Calculations on LiTlMoF6 (C2) with r2SCAN+U yield a site moments (Mo) of 1.09 μB. With r2SCAN, we obtain for CuIn3Sc2 (Pmm2, no. 25) a nearest neighbours (Cu–In) of 2.58 Å, a nearest neighbours (In–In) of 2.82 Å, a nearest neighbours (Sc–In) of 3.01 Å and a nearest neighbours (Sc–Cu) of 3.02 Å. With r2SCAN, we obtain for ZrRhIrIn (I-4m2) a plasma frequency of 4.78 eV, a rms Fermi velocity of 7.74 ×10⁵ m/s, a resistivity times mean free path of 16.9 ×10⁻¹⁶ Ω m², a lowest plasma frequency of 1.77 eV, a highest plasma frequency of 7.89 eV and a resistivity times mean free path along best axis of 6.29 ×10⁻¹⁶ Ω m². With r2SCAN, we obtain for TiNiB (Cmcm) a states at the Fermi level per eV per atom of its element (Ti 3d) of 0.71, a states at the Fermi level per eV per atom of its element (Ni 3d) of 0.69 and a states at the Fermi level per eV per atom of its element (B 2p) of 0.15.